Crystal  Space group  Case  Method  Remark  Result
LiBeSnPN4  I-4  H_{i}  r²SCAN, against HSE06's band edges  -  donor ionization energy 0.66 eV; acceptor ionisation energy (EA − EV) 3.40 eV; deepest defect energy level (above the VBM or below the CBM, whichever is closer) 0.66 eV; formation energy of H_i⁺ at the VBM relative to H2 gas -0.83 eV
BaMgSe2  Pnma  -  HSE  -  computed minimum direct energy gap 2.93 eV; computed band gap including spin-orbit coupling 2.86 eV
Ta6CN2  P312  (10-10) surface  GGA-PBEsol  -  surface energy per unit area 3.23 J/m2
Sr2GdRuO6  P21/c  -  r²SCAN  -  enthalpy of formation -2.70 eV atom⁻¹
PaV2Si2C  P4/mmm  (102) surface  GGA-PBEsol  -  surface energy per unit area 2.42 J/m2
CdSb2O6  P321  -  r²SCAN+rVV10  -  D_calc 6.78 g/cc; energy relative to competing phases -44 meV atom⁻¹; cohesion energy 4.28 eV atom⁻¹
CoNiGaGe2  P3m1  (01-11) face, no spin  GGA-PBEsol  -  surface energy per unit area 1.12 J/m2
Hf6MnOs5  Immm  (100) surface, no spin  r²SCAN  -  surface energy per unit area 2.90 J/m2
K2Br  P63/mmc  (10-15) surface  r²SCAN  -  work function φ 2.16 eV
ZnBeGaPN4  Pc  (230) face  r²SCAN  may be polar  surface energy per unit area 1.71 J/m2
PbThO3  P4/nmm  -  HSE  -  enthalpy of formation -2.82 eV atom⁻¹
MgAl2Si10O24  P1  -  GGA-PBEsol  -  mean atomic volume 18.8 Å³ per atom
Na3BiO3  I-43m  (100) surface  r²SCAN  -  surface energy per unit area 0.29 J/m2
InTa2Se4  Pmm2  -  r²SCAN+rVV10  -  mean atomic volume 24.4 Å³ per atom
BeTiN2  P63mc  -  r²SCAN  -  enthalpy of formation -1.42 eV atom⁻¹
FeCo3Pt2  Cmmm  -  r²SCAN  -  shear modulus G 83 GPa; E 220 GPa
Pt2Cu3Be12Ge  Imm2  -  r²SCAN  -  mean atomic volume 9.5 Å³ per atom
Bi3O4I  P2/c  -  r²SCAN+rVV10  -  computed band gap 2.76 eV
NaMo3B8  C2/m  -  r²SCAN  -  D_calc 6.21 g/cc; cohesion energy 5.88 eV atom⁻¹; D(EF) 0.233 per eV per atom
FeCoP  P-62m  -  r²SCAN  -  enthalpy of formation -0.42 eV atom⁻¹
KBeAlTe3  C2/c  (001) surface  r²SCAN+rVV10  -  surface energy per unit area 0.27 J/m2
BaCe2Ir5  R-3m  (0001) face  r²SCAN  -  surface energy per unit area 0.15 J/m2
MnNb11As2Te14  Pm  -  r²SCAN  -  enthalpy of formation -0.56 eV atom⁻¹
K12Hg2BiTe5  R-3m  -  r²SCAN+rVV10  -  D_calc 3.32 g/cc; energy relative to competing phases 16 meV atom⁻¹; cohesion energy 2.36 eV atom⁻¹
BaReAsO7  P21  -  r²SCAN, with faces that a learned potential relaxed and DFT didn't  -  formation energy of a 5 nm nanoparticle from MLIP-relaxed slabs (no DFT relaxation) -1.989 eV atom⁻¹
RbTa8C4O2Se6  P-3m1  -  r²SCAN  -  enthalpy of formation -1.18 eV atom⁻¹
ordered GaSb0.125As0.875  C2  -  r²SCAN  -  D_calc 5.33 g/cc; energy relative to competing phases 10 meV atom⁻¹; cohesion energy 3.24 eV atom⁻¹
LiSbS2  Pnma  -  rev-vdW-DF2  -  net magnetization 0.00 μB/atom
Pb2Pa2O7  Fd-3m  (210) face  r²SCAN+rVV10  -  surface energy per unit area 0.88 J/m2
Al15VTe8S16  Pc  -  r²SCAN+rVV10  -  bulk elastic modulus 32 GPa
RbTl2I3  P-3m1  -  r²SCAN  -  net magnetization 0.00 μB/atom
Ca2ZrO4  Pbca  -  r²SCAN  -  D_calc 4.01 g/cc; energy relative to competing phases 43 meV atom⁻¹; cohesion energy 6.48 eV atom⁻¹